{"formula": "BN/BiTeI heterobilayer", "xc": "r2SCAN+rVV10", "binding energy [meV/Å²]": 12.6, "spacing [Å]": 3.57, "interface dipole [eV]": -0.114}
{"formula": "WSeS/Bi₂Se₃ heterobilayer", "xc": "r2SCAN+rVV10", "binding energy [meV/Å²]": 15.3, "spacing [Å]": 3.40, "interface dipole [eV]": -0.0229}